Simulation summary

Task: estimate the RPBE result for the (001) facet of TiN (titanium mononitride) (film thickness 8.4 Å) (remark: doubtful: it includes the strain energy of another functional's geometry).
Answer: γ_surf 1.0 J m⁻²

Task: estimate the GGA-PBEsol result for the (100) tetragonal CuTi2 surface (space group I4/mmm) (film thickness 4.3 Å).
Answer: γ_surf 2.3 J m⁻²

Task: estimate the GGA-PBE result for the (010) monoclinic ordered Hf0.5Zr0.5O2 surface (space group Pc) (film thickness 15.0 Å) (remark: doubtful: it includes the strain energy of another functional's geometry).
Answer: γ_surf 2.0 J m⁻²

Q: What does GGA-PBE give for the (100) tetragonal Mn2CaGe2 surface (space group I4/mmm) (film thickness 5.9 Å) (remark: doubtful: it includes the strain energy of another functional's geometry)?
A: The γ_surf is 1.5 J m⁻².

Task: estimate the SevenNet-0 (machine-learned potential) result for the (10-10) facet of hexagonal MnBi (manganese bismuth) (space group P63/mmc) (film thickness 11.2 Å).
Answer: γ_surf 0.6 J m⁻²

Q: What does WC give for the (11-20) trigonal Zn2BeS2Se surface (space group P3m1) (film thickness 7.5 Å) (remark: doubtful: it includes the strain energy of another functional's geometry)?
A: The γ_surf is 0.5 J m⁻².

Q: What does PET-MAD-S 1.6 (machine-learned potential) give for the (110) surface of IrCuAl2 (space group P4/mmm) (8.4 Å film)?
A: The γ_surf is 1.7 J m⁻².

Task: estimate the GGA-PBEsol result for the (010) orthorhombic ordered In0.5Al0.5N surface (space group Pna21) (film thickness 6.6 Å).
Answer: γ_surf 1.9 J m⁻²